formula, case, theory, remark, result
GaN, "P_{N}–Be_{Ga}, charge -1, atom: P with 1 Be at 2.08 Å and 3 Ga at 2.20 to 2.21 Å, part of the defect", r2SCAN ΔSCF, "such values missed their lab check, which had only other elements", P 2p XPS chemical shift vs. P on the Ga site (q = +2) -6.97 eV; P 2p initial-state CLS vs. P_Ga (q = +2) -6.55 eV; final-state relaxation contribution to the P 2p BE shift (reference: P on the Ga sublattice at charge +2) -0.42 eV
InP, "V_{In}–Sn_{In}, charge -2, atom: P with 3 In at 2.52 to 2.53 Å, 2.2 Å from the defect", r2SCAN ΔSCF, "such values missed their lab check, which had only other elements; one k-point can split like atoms by about 0.3 eV", P 2p core-level shift (CLS) referenced to the ideal bulk crystal -1.05 eV; initial-state P 2p binding-energy shift with respect to the pristine crystal -1.01 eV; ΔE_B(P 2p) due to final-state effects (vs. the pristine host) -0.04 eV
GaP, "Os_{Ga} defect, charge +1, atom: P with 1 Os at 2.27 Å and 3 Ga at 2.41 Å, 2.3 Å from the defect", PBEsol ΔSCF on r2SCAN geometries, "such values missed their lab check, which had only other elements; one k-point can split like atoms by about 0.3 eV", P 2p core-level shift (CLS) referenced to the ideal bulk crystal 0.55 eV